formula	space group	functional	result
Mg2Mn3O8	R-3m	r²SCAN+U	electron DOS effective mass 2.3 m0; effective conduction band density of states (300 K) 8.6e+19 cm^-3; E(next same-spin CB) − E(lowest CB) 0.26 eV; energy separation to the opposite-spin conduction band minimum 0.32 eV; hole eff. mass 2.9 m0; effective hole mass for density of states calculations 4.6 m0
Y5Co2	C2/c	r2SCAN	cobalt electric field gradient (V_zz) 4.16 ×10²¹ V/m²; asymmetry parameter η of the Co EFG tensor 0.99; abs(C_Q) for Co 42.3 MHz; highest Co NQR frequency 8.09 MHz
SrCu4Zn9	I4/mcm	r2SCAN	volume-normalized absorption cross section of a small nanosphere in water (400–700 nm) 17 μm²/μm³; volume-normalized absorption cross section of a small nanosphere in water (700–1350 nm) 3.6 μm²/μm³
Cr2Cu2As3O	P4/nmm	r²SCAN+rVV10	largest local spin moment inside an integration sphere 3.49 Bohr magnetons
Ca3IrGa3	C2/m	r2SCAN	ω_p 2.79 eV; rms Fermi velocity ⟨v_F²⟩^(1/2) 3.27 ×10⁵ m/s; λ × ρ_0 22.2 ×10⁻¹⁶ Ω m²; smallest principal plasma frequency 1.81 eV; plasma frequency along the direction where it is highest 3.55 eV; resistivity × MFP along the best axis 14.7 ×10⁻¹⁶ Ω m²
La2Ni3GaSn4	P-4m2	r2SCAN	density of states at the Fermi energy including spin-orbit interaction 0.42 per eV per atom
Eu3(BO3)2F3	C2/c	r2SCAN	nearest-neighbour B–O distance 1.37 angstrom; nearest-neighbour Eu–F distance 2.29 angstrom
C8H6Cl2CuN2	C2/m	r²SCAN+rVV10	hole mass along the b-axis 3.5 m0
Ta3Al3B	Fd-3m	r2SCAN	unscreened intraband plasma energy 2.30 eV; lowest-energy plasmon 19.70 eV; solar-weighted absorptance of an optically thick sample 44 %; luminous transmittance T_lum for a 10 nm thin film 21 %; average interband contribution to Im(ε) in the 800–2500 nm range 44
RhCuSn4	I41/amd	r2SCAN	maximum ρλ over the transport axes 16.2 ×10⁻¹⁶ Ω m²
La2NiGeN	P21/m	r2SCAN	Im ε_inter at ħω = 0.5 eV 32; Im ε_inter at ħω = 0.75 eV 32; Im ε_inter at ħω = 1 eV 16; Im ε_inter at ħω = 1.25 eV 12; Im ε_inter at ħω = 1.5 eV 11; Im ε_inter at ħω = 2 eV 11
Zr9Zn4O3	P63/mmc	r2SCAN	oxygen electric field gradient (V_zz) -1.23 ×10²¹ V/m²; asymmetry parameter η of the O EFG tensor 0.31; abs(C_Q) for O 0.761 MHz; highest O NQR frequency 0.224 MHz
LiCaRhF6	P-31c	r2SCAN	conduction-band effective mass parallel to the ab plane 16 m0; electron mass parallel to the c-axis 22 m0
half-Heusler MgNiBi	F-43m	r2SCAN	elastic stiffness C11 133 GPa; elastic stiffness C12 50.4 GPa; elastic stiffness C44 38.0 GPa
Ga2Te2Se	Cc	r²SCAN+rVV10	elastic stiffness C44 22.6 GPa; elastic stiffness C55 15.9 GPa; elastic stiffness C66 21.5 GPa; elastic stiffness C15 -0.8 GPa; elastic stiffness C25 -0.3 GPa; elastic stiffness C35 -2.0 GPa
SrGeP2	C2/c	r2SCAN	mean Sr Bader volume 19.9 Å³; mean Ge Bader volume 16.3 Å³; mean P Bader volume 30.5 Å³
La8CuSn2	C2/m	r2SCAN	ω_p 1.83 eV; rms Fermi velocity ⟨v_F²⟩^(1/2) 2.02 ×10⁵ m/s; λ × ρ_0 32.4 ×10⁻¹⁶ Ω m²; smallest principal plasma frequency 1.48 eV; plasma frequency along the direction where it is highest 2.01 eV; resistivity × MFP along the best axis 28.2 ×10⁻¹⁶ Ω m²
Rb3LiMn2Cl8	P-3m1	r²SCAN+U+rVV10	net magnetization 0.00 μB/atom
YNiGa3	I-4m2	r2SCAN	spectral reflectance R(λ) at 450 nm 48 %; spectral reflectance R(λ) at 550 nm 47 %; spectral reflectance R(λ) at 633 nm 45 %; spectral reflectance R(λ) at 650 nm 45 %
Fe6Zn2CN	C2/m	r2SCAN	PDOS(E_F) of iron 3d orbitals per eV per atom of Fe 0.74; PDOS(E_F) of zinc 3d orbitals per eV per atom of Zn 0.011; PDOS(E_F) of carbon 2p orbitals per eV per atom of C 0.067; PDOS(E_F) of nitrogen 2p orbitals per eV per atom of N 0.078
BaPuTi2O6	P4/mmm	r²SCAN+U	saturation magnetic polarisation J_s 0.56 T; spin polarization at E_F 100 %
Tl2TcCl6	Fm-3m	r²SCAN+rVV10 shifted to the HSE06 gap	n_∞ 2.14; high-frequency dielectric constant ε_∞ 4.58; optical constant n at 589 nm 2.24; Abbe number 13; E_onset (direct absorption, α = 1/μm) 3.11 eV; calculated excess of the optical onset over the energy gap 0.36 eV
C6H6FeN3O2S	P-1	r²SCAN+rVV10	2p orbital population per N atom (occupied states) 3.1; occupied N 2p band centre relative to the VBM -5.50 eV; 1s orbital population per H atom (occupied states) 0.7; occupied H 1s band centre relative to the VBM -5.44 eV; 3p orbital population per S atom (occupied states) 4.2; occupied S 3p band centre relative to the VBM -3.57 eV
LaMgZn2Ge2	P-3m1	r2SCAN	volume-normalized absorption cross section of a small nanosphere in water (400–700 nm) 12 μm²/μm³; volume-normalized absorption cross section of a small nanosphere in water (700–1350 nm) 5.6 μm²/μm³
Hf6ZrIn	Amm2	r2SCAN	5p orbital population per In atom (occupied states) 2.6; occupied In 5p band center relative to the Fermi level -2.44 eV
Ag2AuZn4	Cmmm	r2SCAN	Bader partial charge averaged over Ag sites -0.30 e; Bader partial charge averaged over Au sites -0.85 e; Bader partial charge averaged over Zn sites 0.36 e
ScRuCuIn	Pmmm	r2SCAN	spectral reflectance R(λ) at 450 nm 45 %; spectral reflectance R(λ) at 550 nm 48 %; spectral reflectance R(λ) at 633 nm 49 %; spectral reflectance R(λ) at 650 nm 50 %
SrRhGa4	Pmma	r2SCAN	G 37.2 GPa; E 94.3 GPa; transverse contraction ratio 0.27; ρ_calc 6.71 g cm⁻³; bulk modulus under hydrostatic loading 65.8 GPa; universal anisotropy index A^U 0.79
MnCoPdAl	F-43m	r2SCAN	nearest-neighbour Co–Al distance 2.58 angstrom; nearest-neighbour Mn–Co distance 2.58 angstrom; nearest-neighbour Mn–Pd distance 2.58 angstrom
Gd2ZrO5	Cmcm	r2SCAN	Bader partial charge averaged over Gd sites 2.14 e; Bader partial charge averaged over Zr sites 2.66 e; Bader partial charge averaged over O sites -1.39 e
CaMgIr2Ga2	P-3m1	r2SCAN	Im ε_inter at ħω = 3 eV 8.0; Im ε_inter at ħω = 5 eV 5.7
Ca2MnNi4Ge3	P-4m2	r2SCAN	PDOS(E_F) of calcium 3d orbitals per eV per atom of Ca 0.30; PDOS(E_F) of manganese 3d orbitals per eV per atom of Mn 0.23; PDOS(E_F) of nickel 3d orbitals per eV per atom of Ni 0.54; PDOS(E_F) of germanium 4s orbitals per eV per atom of Ge 0.032; PDOS(E_F) of germanium 4p orbitals per eV per atom of Ge 0.49